First-principles data

With r2SCAN+rVV10, we obtain for a surface Si atom (bonded to 3 Si, and to N of the adsorbate; 0.2 Å below the adsorbate-free surface's top heavy atom) beside the adsorbed product of the step Hf(NEtMe)4 → Hf(NEtMe)3* + NEtMe* on bare Si(100) p(2×2) surface with tilted dimers (at a coverage of 0.85/nm²) (remark: the product may have lower forms) a shortest bond length Si-Si of 2.37 Å, a longest bond length Si-Si of 2.41 Å and a bond length Si-N (to the adsorbate) of 1.74 Å.